crystal & space group & case & method & remark & result & measured \\
\hline
Mn2Fe3Ga3 & Cm, no. 8 & - & r2SCAN meta-GGA & - & ΔE_f -0.11 eV/atom & - \\
HgP & C2/m, no. 12 & - & the RPA on formation and cohesion (on r2SCAN's orbitals) & - & ACFDT-RPA formation energy 0.12 eV/atom; cohesive energy E_coh from ACFDT-RPA 1.75 eV/atom & - \\
V3GaN & Cmcm, no. 63 & - & r2SCAN meta-GGA & - & highest Γ-point phonon frequency without LO–TO splitting 640 cm^-1 & - \\
Sc3S2 & R-3m, no. 166 & no spin & r2SCAN meta-GGA & - & B_0 89 GPa & - \\
BaCaP4O12 & P21/c & (010) surface & r2SCAN+rVV10 & perhaps lowered by a distortion & surface formation energy 0.69 J/m2 & - \\
NiIrSi & Pnma, no. 62 & double counting: fixed, bands: pbesol, kelvin: 600 & PBEsol+DMFT at 600 K with a fixed double counting, paramagnetic & - & charge gap of the paramagnetic DMFT solution 0.0 eV; m*/m_DFT from DMFT 1.26; DMFT electronic specific heat coefficient per formula unit 6.2 mJ/(mol K²); largest persistent on-site moment along one axis in the paramagnetic DMFT solution 0.11 Bohr magnetons; largest single-axis instantaneous local moment from dynamical mean-field theory 0.99 Bohr magnetons & - \\
CsSn2(AsO4)3 & R-3c, no. 167 & - & HSE06 hybrid DFT & - & calculated minimum direct band gap 4.25 eV & - \\
Fe2AlB2 & Cmmm & - & r2SCAN meta-GGA & - & ρ 5.88 g/cc; formation energy with respect to competing phases 5 meV per atom; E_coh 5.37 eV/atom; DOS at E_F 0.13 per eV per atom & - \\
Ti3ON & R3c & (10-14) surface & r2SCAN meta-GGA & - & surface formation energy 2.19 J/m2 & - \\
Ba3NiSb2O9 & P63/mmc & - & r2SCAN meta-GGA & - & ΔE_f -2.25 eV/atom & - \\
antiperovskite Li3SeF & - & - & r2SCAN meta-GGA & - & modulus of rigidity 41 GPa; E 97 GPa & - \\
Fe2MnAl & I4/mmm, no. 139 & - & PBEsol+DMFT at 600 K with a fixed double counting & - & smaller of the magnetic-ion shares of the valence and conduction band edge states in DMFT, taken as 0 when no gap exists or a wide band sets it 0.00 % & - \\
MgCo4(TeO3)4Cl2 & C2/c, no. 15 & - & r2SCAN+U+rVV10 & - & B_0 45 GPa & - \\
In6WO12 & R-3 & no spin & r2SCAN meta-GGA & - & ρ 7.55 g/cc; E_coh 4.91 eV/atom & - \\
V4Zn5 & I4/mmm, no. 139 & - & r2SCAN meta-GGA & - & magnetic moment 0.00 Bohr magnetons per atom & - \\
CeCuSi & P6_3/mmc, no. 194 & - & r2SCAN meta-GGA & - & B_0 79 GPa & - \\
Ta2MnFe3 & P6_3/mmc, no. 194 & - & r2SCAN meta-GGA & - & B_0 183 GPa & - \\
CuInMo2O8 & C2/c, no. 15 & - & r2SCAN meta-GGA & - & ρ 6.04 g/cc; formation energy with respect to competing phases -6 meV per atom; E_coh 5.20 eV/atom & - \\
Na2Ni3(PO4)2(OH)2 & C2/m & - & r2SCAN+DMFT at 600 K & - & smaller of the magnetic-ion shares of the valence and conduction band edge states in DMFT, taken as 0 when no gap exists or a wide band sets it 52 % & - \\
CaNi4As3 & Pnma, no. 62 & (100) surface plane, no spin & r2SCAN meta-GGA & - & surface formation energy 0.68 J/m2 & - \\
BaSiTe3 & P-1, no. 2 & - & r2SCAN+rVV10 & the crystal is unstable & exothermicity of the O2 uptake reaction 9.48 eV per molecule & - \\
Co & Im-3m, no. 229 & - & r2SCAN meta-GGA & - & modulus of rigidity 104 GPa; E 269 GPa & Co (P63/mmc): shear modulus 76.5 GPa; Co (hexagonal, P63/mmc): Young's modulus 209 GPa \\
BaMn2F6 & P-31m, no. 162 & - & r2SCAN+U & - & B_0 59 GPa & - \\
MgMn8Si10O30 & P1, no. 1 & - & r2SCAN meta-GGA & - & modulus of rigidity 43 GPa; E 114 GPa & - \\
(CH6N3)(C3H2O5N5)·H2O & P-1, no. 2 & - & derived from diffusion Monte Carlo on cohesion (with LDA's fixed nodes) and from the RPA on formation and cohesion (on r2SCAN's orbitals) & - & RPA underbinding in the cohesive energy 0.21 eV/atom & - \\
LuGa(BO3)2 & R-3, no. 148 & (10-14) surface plane & r2SCAN meta-GGA & - & surface formation energy 0.91 J/m2 & - \\
CaPO3F·2H2O & P-1, no. 2 & - & G0W0@r2SCAN & - & calculated lowest direct energy gap at the G0W0 level including spin–orbit interaction 9.14 eV; lowest direct bandgap relative to the fundamental bandgap (one-shot GW with spin-orbit interaction) 0.08 eV & - \\
TiCrAs & P-62m, no. 189 & - & r2SCAN meta-GGA & - & ΔE_f -0.63 eV/atom & - \\
ordered Sr0.25Ca0.75MgSi2O6 & P2, no. 3 & - & r2SCAN meta-GGA & - & ρ 3.41 g/cc; formation energy with respect to competing phases 2 meV per atom; E_coh 6.20 eV/atom & - \\
Ca2ScRuO6 & P2_1/c, no. 14 & - & r2SCAN meta-GGA & - & calculated bandgap energy 0.98 eV & - \\
TaNbO4 & I41 & - & G0W0@r2SCAN, before the exciton & - & calculated G0W0 band gap without excitonic effects 0.93 eV & - \\
Ca2PbSnTe4 & R-3m, no. 166 & - & r2SCAN meta-GGA & - & B_0 41 GPa & - \\